1. white tin (Sn), under uniaxial strain of -3.6% in the [100] direction, other dimensions fixed: PBEsol (remark: doubtful) energy relative to the unstrained structure 7.121 meV atom⁻¹
2. ZrTiSi (space group P-62m): PET-OMat-S (machine-learned potential) E_f -0.77 eV per atom
3. tetragonal AgCuAl2Se4 (space group I-42m): HISS volume 23.0 Å^3/atom
4. rhombohedral PbBi2SnO6 (space group R3): MACE-MPA-0 (machine-learned potential) lowest zone-center optical phonon frequency (negative if imaginary) 64.31 cm^-1